Calculated properties

formula  space group  functional  result
AgZn2  #227  r²SCAN  Ag 4d PDOS per atom integrated over occupied states 9.9; occupied Ag 4d band center relative to the Fermi level -5.07 eV; Zn 3d PDOS per atom integrated over occupied states 10; occupied Zn 3d band center relative to the Fermi level -8.05 eV
Y3Ni4  #63  r²SCAN  Y 4d PDOS per atom integrated over occupied states 2.2; occupied Y 4d band center relative to the Fermi level -2.19 eV; Ni 3d PDOS per atom integrated over occupied states 8.9; occupied Ni 3d band center relative to the Fermi level -1.92 eV
Ca2NiAg  #38  r²SCAN  Ni 3d PDOS per atom integrated over occupied states 9.2; occupied Ni 3d band center relative to the Fermi level -1.08 eV; Ag 4d PDOS per atom integrated over occupied states 9.9; occupied Ag 4d band center relative to the Fermi level -5.30 eV
NaLi3Th2Se6  #12  r²SCAN  Th 6d PDOS per atom integrated over occupied states 2.3; Th 5f PDOS per atom integrated over occupied states 0.6; Th 5f-band center vs. VBM (occupied states) -1.29 eV; Se 4p PDOS per atom integrated over occupied states 4.8; Se 4p-band center vs. VBM (occupied states) -1.73 eV
Ag2MgAlSe4  I-4  r2SCAN+rVV10  Ag 4d PDOS per atom integrated over occupied states 9.8; occupied Ag 4d band center relative to the Fermi level -3.30 eV; Al 3p PDOS per atom integrated over occupied states 1.7; Se 4p PDOS per atom integrated over occupied states 4.9; occupied Se 4p band center relative to the Fermi level -2.42 eV
ordered Mg0.625Zn0.375  #65  r²SCAN  Zn 3d PDOS per atom integrated over occupied states 10; occupied Zn 3d band center relative to the Fermi level -7.59 eV
ErIrGe2  #71  r²SCAN  Er 5d PDOS per atom integrated over occupied states 2.1; occupied Er 5d band center relative to the Fermi level -3.03 eV; Ir 5d PDOS per atom integrated over occupied states 8.1; occupied Ir 5d band center relative to the Fermi level -3.25 eV; Ge 4s PDOS per atom integrated over occupied states 1.4; occupied Ge 4s band center relative to the Fermi level -9.16 eV
KU2(PO4)3  R-3c  r2SCAN+U  P 3p PDOS per atom integrated over occupied states 1.0; P 3p-band center vs. VBM (occupied states) -6.79 eV; O 2p PDOS per atom integrated over occupied states 4.9; O 2p-band center vs. VBM (occupied states) -4.48 eV
ScNiPdZn  #216  r²SCAN  Zn 3d PDOS per atom integrated over occupied states 10; occupied Zn 3d band center relative to the Fermi level -7.23 eV
NaNiPaSe3  #63  r²SCAN  Ni 3d PDOS per atom integrated over occupied states 8.9; Ni 3d-band center vs. VBM (occupied states) -1.23 eV; Pa 6d PDOS per atom integrated over occupied states 2.9; Pa 5f PDOS per atom integrated over occupied states 1.7; Pa 5f-band center vs. VBM (occupied states) -1.63 eV; Se 4p PDOS per atom integrated over occupied states 4.5
Ce2Pb3Bi3  #47  r2SCAN+rVV10  Ce 5d PDOS per atom integrated over occupied states 2.1; Ce 4f PDOS per atom integrated over occupied states 1.3; occupied Ce 4f band center relative to the Fermi level -0.49 eV; Pb 6s PDOS per atom integrated over occupied states 1.7; occupied Pb 6s band center relative to the Fermi level -8.42 eV; Pb 6p PDOS per atom integrated over occupied states 2.3
Ti8VSb2  #71  r²SCAN  Ti 3d PDOS per atom integrated over occupied states 3.0; occupied Ti 3d band center relative to the Fermi level -1.34 eV; V 3d PDOS per atom integrated over occupied states 4.0; occupied V 3d band center relative to the Fermi level -1.33 eV; Sb 5s PDOS per atom integrated over occupied states 1.5; occupied Sb 5s band center relative to the Fermi level -10.73 eV
Rb2BaNp2O7  I4/mmm  r2SCAN+U  Np 5f PDOS per atom integrated over occupied states 3.6; Np 5f-band center vs. VBM (occupied states) -2.02 eV; O 2p PDOS per atom integrated over occupied states 4.8; O 2p-band center vs. VBM (occupied states) -3.21 eV
SrCu2Zn  #166  r²SCAN  Cu 3d PDOS per atom integrated over occupied states 9.8; occupied Cu 3d band center relative to the Fermi level -3.15 eV; Zn 3d PDOS per atom integrated over occupied states 10; occupied Zn 3d band center relative to the Fermi level -7.43 eV
Sr8Rh3TiO16  I-42m  r²SCAN  Rh 4d PDOS per atom integrated over occupied states 6.9; occupied Rh 4d band center relative to the Fermi level -3.60 eV; Ti 3d PDOS per atom integrated over occupied states 2.0; occupied Ti 3d band center relative to the Fermi level -4.10 eV; O 2p PDOS per atom integrated over occupied states 5.1; occupied O 2p band center relative to the Fermi level -3.00 eV
NaTl2CuTe2  #72  r2SCAN+rVV10  Tl 6s PDOS per atom integrated over occupied states 1.9; Tl 6s-band center vs. VBM (occupied states) -5.20 eV; Tl 6p PDOS per atom integrated over occupied states 1.2; Cu 3d PDOS per atom integrated over occupied states 9.8; Cu 3d-band center vs. VBM (occupied states) -1.81 eV; Te 5s PDOS per atom integrated over occupied states 1.8